| Compound | Symmetry | Case | Functional | Remark | Result |
|---|---|---|---|---|---|
| HNMe2 adsorbed on bare NiSi(010), in the setting Pnma, whose b is the shortest axis | - | 0.89 intact molecules per nm² | r2SCAN+rVV10 | the thin slab distorts; the surface is metastable, as it has a lower form | shortest interfacial N-Si bond, adsorbate N to substrate Si 1.96 Å; largest C-N bond length change upon adsorption 0.033 Å; largest N-H bond length change upon adsorption 0.015 Å; largest C-H bond length change upon adsorption -0.012 Å |
| aminated (001) facet of monoclinic HfO2 with bridge sites occupied by NH2 at 3.8 groups/nm² and OH at 3.8 groups/nm² | - | reaction NH2* + aniline → NHPh* + NH3, cell footprint 1.06 nm² | ωB97M-V//r2SCAN+rVV10 | not checked against measurements; the slab has a lower form | final-state energy with products adsorbed, relative to reactants at infinite separation -0.21 eV; E(separated products) − E(separated reactants) 0.06 eV; energy cost of desorbing the volatile by-product 0.27 eV |
| step in which adsorbed CH3NCH2 and adsorbed O react to give adsorbed CH3NCH and adsorbed OH on Mo(110) | - | - | RPBE//rev-vdW-DF2 | a lower path, on which other bonds change too, may exist | reaction barrier referenced to the separately adsorbed reactants 1.58 eV |
| gaseous MoCl3(OEt) | - | name: trichloro(ethoxo)molybdenum | ωB97X-D3(BJ) | - | shortest distance from the central molybdenum atom to a ligand chlorine atom 2.242 Å; max. central atom-ligand distance d(Mo-Cl) 2.253 Å; r(Mo-O) 1.830 Å; θ_min(Cl–Mo–Cl) 104 degrees; max. bond angle Cl-Mo-Cl 110 degrees; smallest ∠(Cl–Mo–O) 107 degrees |
| a-HfO2/a-Al2O3 stack | - | Al atom (bonded to 5 O at 1.82 to 1.97 Å; 1.6 Å from the defect's centre; 0.1 Å into the amorphous HfO2 from the interface) at an O vacancy (charge +1; spin moment 1 μB; 1.7 Å into the amorphous HfO2 from the interface) in a stack | PBEsol ΔSCF on HSE06 geometries | atoms' shifts narrowly missed their lab check; one small model of the interface; includes a wider rearrangement of the stack; the carrier is trapped on other atoms nearby; the frozen core made Al's shifts 12% off in test molecules | Al 2p chemical shift due to initial-state effects, relative to the same atom in the defect-free system -0.07 eV; final-state relaxation contribution to the Al 2p BE shift vs. the same atom with no defect -0.03 eV |
| α-cristobalite SiO2(101) with single silanols (one OH per surface Si) at 4.9 per nm² | - | reaction O-H* + Si2H6 → O-SiH3* + SiH4 (first ligand exchange), cell cross-section 1.63 nm² parallel to the surface | HSE06-D3(BJ)//r2SCAN+rVV10 | not checked against measurements | ΔE_ads before reaction (negative if bound) -0.43 eV; E(separated products) − E(separated reactants) -0.96 eV; reaction energy to the adsorbed product state, referenced to the separated reactants, before desorption -1.25 eV; energy needed to release the adsorbed product into the gas phase 0.29 eV |
| CpH adsorbed on Hf/N-terminated HfN(100) | - | - | detailed balance with unit sticking on r2SCAN+rVV10//rev-vdW-DF2 | the same calculation in rev-vdW-DF2 missed its lab check on binding energies; the program warned about an electronic state | log10 of the desorption rate constant in s⁻¹ at 200 °C -6.1; log10 of the desorption rate constant in s⁻¹ at 300 °C -1.9; log10 of the desorption rate constant in s⁻¹ at 400 °C 1.0 |
| gas-phase reaction InH2(OEt) → InH3 + MeCHO | - | - | transition-state theory on ωB97M-V//PBE0-D3(BJ) | not checked against measurements | log10(k∞/s⁻¹) at 200 °C 1.0; log10(k∞/s⁻¹) at 300 °C 3.1; log10(k∞/s⁻¹) at 400 °C 4.6 |
| (Mg, Mo)-codoped w-AlN with Mg on 37.5% and Mo on 12.5% of cation sites | - | σ = 0, single SQS configuration, Al24Mg18Mo6N48 | r2SCAN+rVV10 | an electronic state is unsure | mean Bader net atomic charge on aluminum 2.49 e; mean Bader net atomic charge on magnesium 1.69 e; mean Bader net atomic charge on molybdenum 2.23 e; mean Bader net atomic charge on nitrogen -2.16 e |
| intermediate in the aqueous cleavage of the Si-O bond of Si-OH at a corner of the cube Si8O12, whose other corners bear H (a cluster model of SiO2) by HF2⁻ | - | 3 further explicit waters, etchant at 1 mol/L, associative path; at this point: adduct | ωB97M-V/SMD//B3LYP-D4 | - | Si–O(leaving group) Wiberg bond index 0.51; intrinsic atomic orbital partial charge on the central silicon atom 1.89 e; IAO charge on the leaving O -0.74 e; Wiberg bond index (WBI) for the new Si-F bond 0.38 |
| slab model of the monoclinic ZrO2 (001) surface (P21/c, free-standing, 4 cation layers) | - | 2 O per face in a 27 Å² surface unit cell, each replaced with 2 F | r2SCAN+rVV10 | not checked against measurements | tensile (+) or compressive (−) surface stress along the cell's 5.13 Å axis 0.27 N/m; transverse surface stress (90° to the 5.13 Å cell axis, tensile > 0) -0.87 N/m; shear surface stress along the 5.13 Å cell edge (absolute value) 1.32 N/m |
| diamond cubic Si | Fd-3m | Li-vacancy pair (Li_i–V_Si), q = +1, S = 1, approx. Cs point group | r2SCAN on HSE06 geometries | such values missed their lab check; not corrected for spin contamination; values under 150 MHz may be the supercell's | ZFS parameter D (spin-spin only) 1252 MHz; spin-spin ZFS parameter abs(E_SS) 38 MHz |
| zinc blende GaN doped with 25% B on the cation sites | - | σ = 0, single SQS configuration, Ga36B12N48 | r2SCAN+rVV10 | - | volume per cation 19.57 Å3 |
| W(110) surface with a cyclopentadienyl adlayer | - | 1.78 nm² of surface per periodic cell | rev-vdW-DF2 | - | electron work function at a surface coverage of 3.9 nm⁻² 3.63 eV; mean Bader partial charge summed over each adsorbate, at 3.9 adsorbates per square nanometer -1.16 e |
| polar o-HfO2 co-doped on the cation sublattice with La (12.5%) and W (6.25%) | - | σ = 0, one Hf26La4W2O64 SQS supercell, coherent polarization reversal with polar/spacer layer exchange | GGA-PBEsol | not checked against measurements; another path to the same state is lower | energy barrier for polarization reversal 53.2 meV per formula unit |
| AlMe3 adsorbed on hydroxylated wurtzite ZnO(0001), with 5.6 bridging OH per nm² | - | 0.92 intact molecules per nm² | RPA@PBEsol//r2SCAN+rVV10 | not checked against measurements; partly dissociated, with a bond stretched by over 18%; the slab has an unscreened polarization field; counts from the monomer, though the vapour can be largely dimers; at best metastable, as a reacted form is lower in r2SCAN+rVV10; a bond of the surface opens | electronic adsorption energy ΔE_ads, exothermic negative -1.72 eV |